a self-supporting (011)-cut sheet of orthorhombic HfO₂ (polar space group Pmn2_1, No. 31) made up of 5 layers of cations (indexed on a 3.4 × 5.1 × 3.8 Å cell, with 2 H2O taken up on each face per 43 Å² cell, faces named by its polarization as cut) was studied in LDA on r2SCAN+rVV10 geometries (remark: not checked against measurements; the film left that phase as it relaxed, and what it became depends on the search), where its surface excess energy per unit area relative to the parent crystal and gaseous H₂O at 0 K, averaged over both sides equals -0.156 J/m^2 and its energy with respect to the bulk monoclinic (P21/c) phase and isolated H₂O at 0 K equals 58.7 meV per cation.